First-principles data

| compound | space group | method | average interband dielectric loss factor ε″ over the 800–2500 nm band |
|---|---|---|---|
| CaAu8 | I4/mmm | r²SCAN | 45 |
| Y2MnFe | #160 | r²SCAN+rVV10 | 30 |
| Zr3Co2PtAl3 | #189 | r²SCAN | 25 |
| Hf3Rh4Zn | #123 | r²SCAN | 26 |
| BaMg2PdGa | P4/mmm | r²SCAN | 17 |
| Zr2CrPt | P4/mmm | r²SCAN | 35 |
| Cs2AgAuCl6 | #225 | r²SCAN+rVV10 | 4.1 |
| Sr2Zn3AlSi4 | #115 | r²SCAN | 15 |
| Ir2HfAl | #139 | r²SCAN | 5.9 |
| YTi4Ru5 | P4/mmm | r²SCAN | 24 |
| ScRh2PdB | #123 | r²SCAN | 23 |
| Ta4CN | #12 | r²SCAN | 22 |
| BiMoS | C2/m | r²SCAN+rVV10 | 12 |
| Fe3Co | #139 | r²SCAN | 26 |
| IrPtSi2 | Pmc21 | r²SCAN | 7.5 |
| LaAu11Zn | #12 | r²SCAN | 49 |
| Mn2NiAuN | #123 | r²SCAN | 23 |
| La2Pd2Si3 | Cmcm | r²SCAN | 28 |
| FeRh4Zn2Si | #123 | r²SCAN | 26 |
| Sr2AgGa3Sn4 | #115 | r²SCAN | 22 |
| La2MgPt2 | #127 | r²SCAN | 34 |
| Rh3In3Ga | R-3m | r²SCAN | 46 |
| SrCa2Zn2Si2 | #166 | r²SCAN+rVV10 | 19 |
| Y2MgPd3 | P-3m1 | r²SCAN | 35 |
| D022 Pd3In | - | r²SCAN | 23 |
| Sr3Au4Sb2 | #12 | r²SCAN+rVV10 | 9.7 |
| Zr5GeSb2 | I4/mcm | r²SCAN | 36 |
| SrZrSb2 | #160 | r²SCAN+rVV10 | 17 |
| ZrNiCuAl | #186 | r²SCAN | 26 |
| Sr2ZnGa5 | #63 | r²SCAN | 28 |
| ZrMnSi | #189 | r²SCAN | 32 |
| RbLuCuSe3 | #63 | r²SCAN+rVV10 | 4.7 |